Calculated properties

hydroxylated m-HfO2(001) at a bridging OH coverage of 7.6 nm⁻², surface O atom (bonded to O and 3 Hf; 3.4 Å below the adsorbate-free surface's top heavy atom) beside reacted F2 (split into 2 × F (on Hf)), coverage = 0.95/nm2; r2SCAN ΔSCF on r2SCAN+rVV10 geometries (remark: its lab check passed, but had no case like this; other products may be lower; less sure, as electrons probably drifted into a level that the hole pulls down); core-level O 1s binding energy (from the vacuum level of the adsorbate-free surface, calibrated to one measured line): 537.96 eV; core-level O 1s binding-energy shift (relative to the substrate's own line): 2.66 eV; final-state (screening) part of the O 1s shift (relative to the substrate's own line): 0.15 eV
ZnO(10-10) (wurtzite), fluorinated, 11.9 F per square nanometre, O atom (in C5H7O2; bonded to C, and to 2 Zn of the surface) of reacted acetylacetone (enol) (split into C5H7O2 (on Zn) and H (on O)), coverage = 0.75/nm2; HSE06 ΔSCF on r2SCAN+rVV10 geometries (remark: its lab check passed, but had no case like this; the surface is metastable, as it has a lower form; other products may be lower); core-level O 1s binding energy (from the vacuum level of the adsorbate-free surface, calibrated to one measured line): 538.15 eV; core-level O 1s binding-energy shift (relative to the substrate's own line): 0.90 eV
amorphous Al2O3 with 7.2 OH per nm², O atom (bonded to C and Hf, and to Al of the surface) of intact adsorbed Hf(MeCp)2Me(OMe), coverage 0.45 per nm²; r2SCAN ΔSCF on r2SCAN+rVV10 geometries (remark: its lab check passed, but had no case like this; one small patch, and a learned potential made the glass; the surface is metastable, as it has a lower form; a bond of the surface opens); core-level O 1s binding energy (from the vacuum level of the adsorbate-free surface, calibrated to one measured line): 536.74 eV; core-level O 1s binding-energy shift (relative to the substrate's own line): 0.71 eV; initial-state part of the O 1s shift (relative to the substrate's own line): 0.52 eV; final-state (screening) part of the O 1s shift (relative to the substrate's own line): 0.19 eV
AlN(0001), with OH on three in four of the top Al atoms and H2O on the rest, surface O atom (bonded to H and Al; accepting an H bond from O, donating an H bond to O; level with the adsorbate-free surface's top heavy atom) beside intact adsorbed H2O, coverage 1.00 per nm²; HSE06 ΔSCF on r2SCAN+rVV10 geometries (remark: its lab check passed, but had no case like this; the slab has an unscreened polarization field; the surface is metastable, as it has a lower form; the slab's own field lowers the top's lines by roughly 0.55 eV against the substrate's); core-level O 1s binding energy (from the vacuum level of the adsorbate-free surface, calibrated to one measured line): 536.48 eV
Ir(111)-(2×2) with 0.25 ML of O in fcc sites, surface O atom (bonded to Ir, and to C of the adsorbate; 0.9 Å above the adsorbate-free surface's top heavy atom) beside intact adsorbed CF3, coverage = 0.98/nm2; RPBE ΔSCF on r2SCAN+rVV10 geometries (remark: its lab check passed, but had no case like this; a bond of the surface opens); core-level O 1s binding energy (from the Fermi level, calibrated to one measured line): 531.02 eV
hydroxylated anatase TiO2(001) at a terminal OH coverage of 4.7 nm⁻², O atom (in C2H5O; bonded to C, and to Ti of the surface; accepting an H bond from O) of the adsorbed product of the step OH* + EtOH → OEt* + H2O, coverage = 0.78/nm2; r2SCAN ΔSCF on r2SCAN+rVV10 geometries (remark: the real surface's full reconstruction is left out; the product may have lower forms); core-level O 1s binding energy (from the vacuum level of the adsorbate-free surface, calibrated to one measured line): 536.80 eV; core-level O 1s binding-energy shift (relative to the substrate's own line): 1.14 eV; initial-state part of the O 1s shift (relative to the substrate's own line): 0.29 eV; final-state (screening) part of the O 1s shift (relative to the substrate's own line): 0.85 eV
clean bixbyite Y2O3(111) surface, surface O atom (bonded to H and 3 Y; 0.2 Å above the adsorbate-free surface's top heavy atom) beside reacted EtOH (split into C2H5O (on Y) and H (on O)), coverage = 0.52/nm2; PBEsol ΔSCF on r2SCAN+rVV10 geometries (remark: its lab check passed, but had no case like this; other products may be lower); core-level O 1s binding energy (from the vacuum level of the adsorbate-free surface, calibrated to one measured line): 536.53 eV; core-level O 1s binding-energy shift (relative to the substrate's own line): 2.49 eV
(2×2)-O/Ru(0001) (0.25 ML, hcp hollow), O atom (in CH3O; bonded to C, and to 3 Ru of the surface) of the adsorbed product of the step MeOH → OMe* + H* (MeOH dissociates at a bond to H), coverage = 0.99/nm2; RPBE ΔSCF on r2SCAN+rVV10 geometries (remark: the product may have lower forms); core-level O 1s binding energy (from the Fermi level, calibrated to one measured line): 531.44 eV